Antimony-121 Mössbauer spectra of La$_{10}$Ge$_{3}$Sb$_{3}$ [No. 189] was studied in r²SCAN, where its isomer shift against InSb (Sb) equals 1.28 mm/s, its quadrupole coupling (Sb) equals -2.82 mm/s, its field gradient Vzz (Sb) equals 6.42 ×10²¹ V/m² and its field gradient's asymmetry (Sb) equals 0.31.
Within r2SCAN+rVV10, antimony-121 Mössbauer spectra of europium bismuth antimonide (EuBiSb) [No. 63] is found to have an isomer shift against InSb (Sb) of -1.13 mm/s, a quadrupole coupling (Sb) of 15.83 mm/s, a field gradient Vzz (Sb) of -36.1 ×10²¹ V/m² and a field gradient's asymmetry (Sb) of 0.38.
Within r²SCAN, antimony-121 Mössbauer spectra of Zr$_{5}$GeSb$_{3}$ [No. 193] is found to have an isomer shift against InSb (Sb) of 1.86 mm/s, a quadrupole coupling (Sb) of -3.16 mm/s, a field gradient Vzz (Sb) of 7.20 ×10²¹ V/m² and a field gradient's asymmetry (Sb) of 0.67.
Antimony-121 Mössbauer spectra of Rb$_{5}$SbO$_{5}$ [No. 5] was studied in r²SCAN, where its isomer shift against InSb (Sb) equals 6.44 mm/s, its quadrupole coupling (Sb) equals -2.48 mm/s, its field gradient Vzz (Sb) equals 5.65 ×10²¹ V/m² and its field gradient's asymmetry (Sb) equals 0.54.
Within r²SCAN, the 121Sb Mössbauer spectrum of CaCuSb [P63/mmc] is found to have an isomer shift against InSb (Sb) of 2.14 mm/s, a quadrupole coupling (Sb) of 2.18 mm/s, a field gradient Vzz (Sb) of -4.96 ×10²¹ V/m² and a field gradient's asymmetry (Sb) of 0.00.
Within r2SCAN+rVV10, the 121Sb Mössbauer spectrum of Tl7Sb2 [Im-3m] is found to have an isomer shift against InSb (Sb) of -1.83 mm/s.
Antimony-121 Mössbauer spectra of magnesium palladium antimonide (MgPd$_{6}$Sb$_{2}$) [No. 12] was studied in r²SCAN, where its isomer shift against InSb (Sb) equals 1.68 mm/s, its quadrupole coupling (Sb) equals 2.05 mm/s, its field gradient Vzz (Sb) equals -4.68 ×10²¹ V/m² and its field gradient's asymmetry (Sb) equals 0.59.
Within r2SCAN+rVV10, antimony-121 Mössbauer spectra of AgMnSbCl$_{6}$ [No. 163] is found to have an isomer shift against InSb (Sb) of -10.74 mm/s, a quadrupole coupling (Sb) of -0.72 mm/s, a field gradient Vzz (Sb) of 1.64 ×10²¹ V/m² and a field gradient's asymmetry (Sb) of 0.00.
Within r2SCAN+rVV10, antimony-121 Mössbauer spectra of Cs$_{2}$SbBr$_{5}$ [No. 107] is found to have an isomer shift against InSb (Sb) of -6.95 mm/s, a quadrupole coupling (Sb) of 6.13 mm/s, a field gradient Vzz (Sb) of -14.0 ×10²¹ V/m² and a field gradient's asymmetry (Sb) of 0.00.
Within r2SCAN+rVV10, antimony-121 Mössbauer spectra of rubidium silver bismuth antimonide (Rb$_{4}$Ag$_{2}$BiSb) [No. 38] is found to have an isomer shift against InSb (Sb) of 1.02 mm/s, a quadrupole coupling (Sb) of 4.21 mm/s, a field gradient Vzz (Sb) of -9.60 ×10²¹ V/m² and a field gradient's asymmetry (Sb) of 0.81.
Antimony-121 Mössbauer spectra of hafnium iron antimonide (Hf$_{2}$FeSb) [No. 11] was studied in r²SCAN, where its isomer shift against InSb (Sb) equals 2.19 mm/s, its quadrupole coupling (Sb) equals -1.47 mm/s, its field gradient Vzz (Sb) equals 3.35 ×10²¹ V/m² and its field gradient's asymmetry (Sb) equals 0.88.
Antimony-121 Mössbauer spectra of holmium antimonide (Ho$_{4}$Sb$_{3}$) [No. 220] was studied in r2SCAN+rVV10, where its isomer shift against InSb (Sb) equals 1.75 mm/s, its quadrupole coupling (Sb) equals -3.55 mm/s, its field gradient Vzz (Sb) equals 8.10 ×10²¹ V/m² and its field gradient's asymmetry (Sb) equals 0.00.
Antimony-121 Mössbauer spectra of Sr$_{2}$YSbO$_{6}$ [No. 14] was studied in r²SCAN, where its isomer shift against InSb (Sb) equals 8.40 mm/s, its quadrupole coupling (Sb) equals -0.36 mm/s, its field gradient Vzz (Sb) equals 0.81 ×10²¹ V/m² and its field gradient's asymmetry (Sb) equals 0.88.
Antimony-121 Mössbauer spectra of ordered ZrSb$_{0.5}$As$_{0.5}$ [No. 160] was studied in r²SCAN, where its isomer shift against InSb (Sb) equals 1.34 mm/s, its quadrupole coupling (Sb) equals 0.75 mm/s, its field gradient Vzz (Sb) equals -1.70 ×10²¹ V/m² and its field gradient's asymmetry (Sb) equals 0.00.
Antimony-121 Mössbauer spectra of lanthanum gold antimonide (LaAuSb) [No. 156] was studied in r2SCAN+rVV10, where its isomer shift against InSb (Sb) equals 1.33 mm/s, its quadrupole coupling (Sb) equals 4.73 mm/s, its field gradient Vzz (Sb) equals -10.8 ×10²¹ V/m² and its field gradient's asymmetry (Sb) equals 0.00.
Antimony-121 Mössbauer spectra of Ba$_{5}$GeSb$_{2}$ [No. 62] was studied in r2SCAN+rVV10, where its isomer shift against InSb (Sb) equals 1.18 mm/s, its quadrupole coupling (Sb) equals -1.93 mm/s, its field gradient Vzz (Sb) equals 4.41 ×10²¹ V/m² and its field gradient's asymmetry (Sb) equals 0.85.
Antimony-121 Mössbauer spectra of Ba$_{4}$GeSb [No. 62] was studied in r²SCAN, where its isomer shift against InSb (Sb) equals 1.11 mm/s, its quadrupole coupling (Sb) equals 1.65 mm/s, its field gradient Vzz (Sb) equals -3.76 ×10²¹ V/m² and its field gradient's asymmetry (Sb) equals 0.83.
Within r²SCAN, antimony-121 Mössbauer spectra of Ca$_{2}$MgSbO$_{6}$ [No. 14] is found to have an isomer shift against InSb (Sb) of 8.57 mm/s, a quadrupole coupling (Sb) of 0.65 mm/s, a field gradient Vzz (Sb) of -1.49 ×10²¹ V/m² and a field gradient's asymmetry (Sb) of 0.33.
Antimony-121 Mössbauer spectra of scandium titanium antimonide (ScTiSb) [No. 139] was studied in r²SCAN, where its isomer shift against InSb (Sb) equals 2.17 mm/s, its quadrupole coupling (Sb) equals -0.51 mm/s, its field gradient Vzz (Sb) equals 1.16 ×10²¹ V/m² and its field gradient's asymmetry (Sb) equals 0.89.
Within r²SCAN, antimony-121 Mössbauer spectra of full-Heusler Rh$_{2}$MnSb [No. 225] is found to have an isomer shift against InSb (Sb) of 3.20 mm/s and a quadrupole coupling (Sb) of 0.00 mm/s.
Within r2SCAN+rVV10, antimony-121 Mössbauer spectra of rubidium indium antimonide (Rb$_{3}$InSb$_{2}$) [No. 72] is found to have an isomer shift against InSb (Sb) of 0.42 mm/s, a quadrupole coupling (Sb) of 11.21 mm/s, a field gradient Vzz (Sb) of -25.6 ×10²¹ V/m² and a field gradient's asymmetry (Sb) of 0.19.
Within r²SCAN, antimony-121 Mössbauer spectra of titanium manganese antimonide (Ti$_{4}$MnSb$_{2}$) [No. 140] is found to have an isomer shift against InSb (Sb) of 1.12 mm/s, a quadrupole coupling (Sb) of -4.01 mm/s, a field gradient Vzz (Sb) of 9.15 ×10²¹ V/m² and a field gradient's asymmetry (Sb) of 0.10.
Within r2SCAN+rVV10, antimony-121 Mössbauer spectra of GaSbCl$_{6}$ [No. 14] is found to have an isomer shift against InSb (Sb) of -6.29 mm/s, a quadrupole coupling (Sb) of 13.94 mm/s, a field gradient Vzz (Sb) of 31.8 ×10²¹ V/m² and a field gradient's asymmetry (Sb) of 0.98.
Within r2SCAN+rVV10, antimony-121 Mössbauer spectra of La$_{2}$GeSb [No. 63] is found to have an isomer shift against InSb (Sb) of 0.98 mm/s, a quadrupole coupling (Sb) of -0.20 mm/s, a field gradient Vzz (Sb) of 0.45 ×10²¹ V/m² and a field gradient's asymmetry (Sb) of 0.13.